HSE run on monoclinic BeAg2SiS4 (No. 7) finished: calculated least direct gap = 3.61 eV, calculated band gap with spin-orbit coupling = 3.58 eV
HSE run on 8H-SiC finished: calculated least direct gap = 3.86 eV, density = 3.24 g/cm³, energy above competing phases = -276 meV/atom; vs observed: SiC (3C, F-43m): smallest direct gap 6.0 eV (298 K); SiC (6H, P63mc): density 3.21 g/cm³ (calculated from cell, X-ray)